Within r2SCAN+rVV10, tin(II) selenide in No. 156 is found to have a mass density of 5.385 g cm⁻³, an avg. NN distance r_NN of 2.744 Å, a cell parameter a of 3.921 Å, a cell parameter along the c axis of 4.579 Å and a ⟨d⟩ from the Sn site to its 3 NNs of 2.744 Å. Measurements on SnSe (Pnma) find a density of 6.18 g/cm³ (theoretical (fully dense) density). Within HSE, ordered BeHg0.5Zn0.5S2 in No. 8 is found to have a mass density of 4.668 g cm⁻³, an avg. NN distance r_NN of 2.183 Å, a cell parameter a of 12.52 Å, a cell length b of 3.692 Å, a cell parameter along the c axis of 6.435 Å and a lattice angle β of the conventional cell of 99.70 deg.